Calculated properties

UO2Cl2·H2O (space group P21/m) / r²SCAN+rVV10 / formation enthalpy -2.05 eV/atom; vs measured: formation enthalpy -381.8 kcal/mol for UO2Cl2(H2O) (298 K)
MnVW4Se12 (space group P1) / r²SCAN+rVV10 / formation enthalpy -0.60 eV/atom
SrNiO3 (space group P63/mmc) / r²SCAN+U / formation enthalpy -1.78 eV/atom
WRu3 (space group P-6m2) / r2SCAN / formation enthalpy 0.08 eV/atom
orthorhombic SrMg$_2$N$_2$ (space group Pnma) / HSE06 / formation enthalpy -0.66 eV/atom
monoclinic SbTe$_2$ (space group C2/m) / r²SCAN+rVV10 / formation enthalpy -0.07 eV/atom
orthorhombic BaTi$_3$Sb$_4$ (space group Fmmm) / r²SCAN+rVV10 / formation enthalpy -0.79 eV/atom
tetragonal BaSi$_2$S$_5$ (space group I-42m) / r2SCAN / formation enthalpy -1.21 eV/atom
hexagonal YTaN$_2$ (space group P6$_3$/mmc) / r²SCANh / formation enthalpy -1.65 eV/atom
rhombohedral Y$_2$Zr$_2$O$_6$ClF (space group R3m) / r²SCAN+rVV10 / formation enthalpy -3.78 eV/atom
monoclinic LiSr$_2$Mg$_2$ScN$_4$ (space group P2$_1$/c) / r2SCAN / formation enthalpy -1.02 eV/atom
monoclinic CuCrP$_2$Se$_6$ (space group C2) / r²SCAN+rVV10 / formation enthalpy -0.34 eV/atom